Simulation summary

TASK run on TiGeC2 (space group P63mc), +0.8% biaxial strain in the (0001) plane finished: calculated band-gap energy = 1.88 eV
PET-OMat-S (machine-learned potential) run on Fe₄Ni (space group C2/m, monoclinic), +1.5% (100) biaxial strain finished: volume per atom = 11.8 Å³/atom
GGA-PBE run on TaNbP₂ (space group P6̄m2, hexagonal), under an applied pressure of 3 GPa finished: volume per atom = 15.9 Å³/atom
GGA-PBE run on Mg₃ZnO₄ (space group Pm3̄m, cubic), +2.4% [001]/[110] shear strain finished: static relative permittivity = 13.8